DFT results

Q: What does derived from the RPA on the volume (on r²SCAN's orbitals) give for Co4Al5Si (No. 12)?
A: The density calculated in the random-phase approximation is 4.91 g cm⁻³.